Crystal  System  Method  Remark  Result
wurtzite-type AlN with lanthanum substituted on 8.33% of the cation sites  single-domain (0001) epitaxial film, +2% biaxial strain, alloy modeled by one Al44La4N48 SQS  DFT-r2SCAN  not checked against measurements  piezoelectric constant e33 1.86 C/m²; piezoelectric constant e31 -0.45 C/m²; piezoelectric constant e15 -0.28 C/m²; piezoelectric constant e31,f of a clamped film -1.10 C/m²
wurtzite-type AlN with gadolinium substituted on 16.7% of the cation sites  single-domain (0001) epitaxial film, -3% biaxial strain, alloy modeled by one Al40Gd8N48 SQS  r²SCAN+rVV10  not checked against measurements  piezoelectric constant e33 1.00 C/m²; piezoelectric constant e31 -0.77 C/m²; piezoelectric constant e15 -0.66 C/m²; piezoelectric constant e31,f of a clamped film -1.11 C/m²
polar Pca2₁ Hf0.25Zr0.75O2 containing Sr on 3.12% of cation sites together with compensating O-site vacancies on 1.56% of O sites  fully relaxed, one Zr24Hf7SrO63 special quasirandom structure (SQS), single-domain, x_1 along the long axis and x_3 along P, with P referenced to fluorite  DFT-PBEsol  not checked against measurements  piezoelectric constant e33 -1.45 C/m²; piezoelectric constant e31 -1.39 C/m²; piezoelectric constant e32 -1.75 C/m²; piezoelectric constant e15 -0.24 C/m²; piezoelectric constant e24 0.67 C/m²
polar orthorhombic (Pca21) Hf0.5Zr0.5O2 with Pb on 6.25% of the cation sites and compensating vacancies on 3.12% of the O sites  stress-free, one quasi-random Hf15Zr15Pb2O62 cell, single domain, axis 1 the long one and 3 along the polarization as counted from fluorite  DFT (LDA)  not checked against measurements  piezoelectric constant e33 -1.51 C/m²; piezoelectric constant e31 -1.26 C/m²; piezoelectric constant e32 -1.70 C/m²; piezoelectric constant e15 -0.14 C/m²; piezoelectric constant e24 0.67 C/m²
Ge-doped polar orthorhombic (Pca2_1) ZrO2 with Ge on 3.12% of the cation sites and uncompensated vacancies on 1.56% of the O sites  fully relaxed, one Zr31GeO63 special quasirandom structure (SQS), single-domain, x_1 along the long axis and x_3 along P, with P referenced to fluorite  DFT-HSE06  not checked against measurements  piezoelectric constant e33 -1.39 C/m²; piezoelectric constant e31 -1.92 C/m²; piezoelectric constant e32 -1.80 C/m²; piezoelectric constant e15 -0.38 C/m²; piezoelectric constant e24 0.64 C/m²
Sn-doped polar orthorhombic (Pca2_1) HfO2 with Sn on 6.25% of the cation sites and uncompensated vacancies on 3.12% of the O sites  fully relaxed, one Hf30Sn2O62 special quasirandom structure (SQS), single-domain, x_1 along the long axis and x_3 along P, with P referenced to fluorite  DFT-r2SCAN  not checked against measurements  piezoelectric constant e33 -1.15 C/m²; piezoelectric constant e31 -1.98 C/m²; piezoelectric constant e32 -1.62 C/m²; piezoelectric constant e15 -0.39 C/m²; piezoelectric constant e24 0.54 C/m²
wurtzite-type AlN with calcium substituted on 4.17% and tantalum on 2.08% of the cation sites  zero stress, one Al45Ca2TaN48 special quasirandom structure (SQS), single-domain  DFT (LDA)  not checked against measurements  piezoelectric constant e33 1.76 C/m²; piezoelectric constant e31 -0.67 C/m²; piezoelectric constant e15 -0.37 C/m²; piezoelectric constant e31,f of a clamped film -1.31 C/m²
polar Pca2₁ HfO2 containing Er on 6.25% of cation sites together with compensating O-site vacancies on 1.56% of O sites  (111)-oriented film, ε = 0% (biaxial), one Hf30Er2O63 special quasirandom structure, monodomain, x1 along the long cell axis, x3 along P referenced to fluorite  r²SCAN+rVV10  not checked against measurements  piezoelectric constant e33 -1.27 C/m²; piezoelectric constant e31 -1.32 C/m²; piezoelectric constant e32 -1.36 C/m²; piezoelectric constant e15 -0.18 C/m²; piezoelectric constant e24 0.62 C/m²
wurtzite-type AlN with magnesium substituted on 8.33% and hafnium on 8.33% of the cation sites  single-domain (0001) epitaxial film, 0% biaxial strain, alloy modeled by one Al40Mg4Hf4N48 SQS  DFT-PBEsol  not checked against measurements  piezoelectric constant e33 2.00 C/m²; piezoelectric constant e31 -0.70 C/m²; piezoelectric constant e15 -0.33 C/m²; piezoelectric constant e31,f of a clamped film -1.52 C/m²
wurtzite-type Al0.75Sc0.25N with boron substituted on 8.33% of the cation sites  zero stress, one Al32Sc12B4N48 special quasirandom structure (SQS), single-domain  DFT-PBEsol  not checked against measurements  piezoelectric constant e33 2.38 C/m²; piezoelectric constant e31 -0.59 C/m²; piezoelectric constant e15 -0.27 C/m²; piezoelectric constant e31,f of a clamped film -1.88 C/m²
wurtzite-type AlN with lanthanum substituted on 16.7% of the cation sites  single-domain (0001) epitaxial film, +3% biaxial strain, alloy modeled by one Al40La8N48 SQS  DFT-PBEsol  not checked against measurements  piezoelectric constant e33 1.89 C/m²; piezoelectric constant e31 -0.50 C/m²; piezoelectric constant e15 -0.38 C/m²; piezoelectric constant e31,f of a clamped film -1.28 C/m²
polar orthorhombic (Pca21) HfO2 with Ce on 6.25% of the cation sites  (111)-oriented film, ε = -2% (biaxial), one Hf30Ce2O64 special quasirandom structure, monodomain, x1 along the long cell axis, x3 along P referenced to fluorite  DFT (LDA)  not checked against measurements  piezoelectric constant e33 -1.93 C/m²; piezoelectric constant e31 -0.99 C/m²; piezoelectric constant e32 -1.45 C/m²; piezoelectric constant e15 -0.04 C/m²; piezoelectric constant e24 0.78 C/m²
polar Pca2₁ Hf0.5Zr0.5O2 containing Ga on 6.25% of cation sites together with compensating O-site vacancies on 1.56% of O sites  (111)-oriented film, ε = +2% (biaxial), one Hf15Zr15Ga2O63 special quasirandom structure, monodomain, x1 along the long cell axis, x3 along P referenced to fluorite  DFT-r2SCAN  not checked against measurements; functionals disagree widely  piezoelectric constant e33 -2.71 C/m²
wurtzite AlN doped with Hf (6.25% of cation sites), charge-compensated by cation vacancies (2.08% of cation sites)  single-domain (0001) epitaxial film, -1% biaxial strain, alloy modeled by one Al44Hf3N48 SQS  DFT (LDA)  not checked against measurements  piezoelectric constant e33 1.63 C/m²; piezoelectric constant e31 -0.67 C/m²; piezoelectric constant e15 -0.44 C/m²; piezoelectric constant e31,f of a clamped film -1.23 C/m²
wurtzite GaN with La on 8.33% of the cation sites  (0001) film at +2% biaxial strain, one quasi-random Ga44La4N48 cell, single domain  DFT-PBEsol  not checked against measurements  piezoelectric constant e33 1.18 C/m²; piezoelectric constant e31 -0.30 C/m²; piezoelectric constant e15 -0.23 C/m²; piezoelectric constant e31,f of a clamped film -0.66 C/m²
wurtzite-type AlN with zinc substituted on 16.7% and silicon on 16.7% of the cation sites  single-domain (0001) epitaxial film, 0% biaxial strain, alloy modeled by one Al32Zn8Si8N48 SQS  DFT-r2SCAN  not checked against measurements  piezoelectric constant e33 1.14 C/m²; piezoelectric constant e31 -0.50 C/m²; piezoelectric constant e15 -0.29 C/m²; piezoelectric constant e31,f of a clamped film -0.80 C/m²